formula	system	theory	remark	result
freestanding (001)-oriented Hf0.5Zr0.5O2 thin film 6 cation layers thick, cut from the ferroelectric orthorhombic Pca2_1 phase	P ∥ c, alt. Hf/Zr planes, F⁻ ads. on (+) face, H⁺ ads. on (−) face, 1 each per 26 Å²	PBEsol on r2SCAN+rVV10 geometries	not checked against measurements; rough, as the bare film leaves this phase	energy change from the bare film (per pair of charges put on the faces, taking up HF, negative if favorable) -0.944 eV
freestanding (101)-oriented ZrO2 thin film 6 cation layers thick, cut from the ferroelectric orthorhombic Pca2_1 phase	P ∥ c, OH⁻(ads) on the P+ face and H⁺(ads) on the P− face, 1 of each per 37 Å² cell	HSE06 on r2SCAN+rVV10 geometries	not checked against measurements; the bare film is only metastable	energy change from the bare film (per pair of charges put on the faces, taking up H2O, negative if favorable) -2.469 eV